LAK on r²SCAN geometries predicts that an O atom (bonded to 2 In, 1 Ga and 1 Zn; 2.72 Å from the defect) at interstitial H (charge -1; as H on metal; nearest metals In at 1.8 Å, In at 1.9 Å, Ga at 2.9 Å, Ga at 3.0 Å and Ga at 3.1 Å) in amorphous In-Ga-Zn oxide (In:Ga:Zn = 3:2:1) (remark: such values missed their lab check; a learned potential made the glass; usually not the lowest form at this charge; includes a lasting rearrangement of the glass) has a ¹⁷O quadrupolar coupling constant C_Q of -2.57 MHz.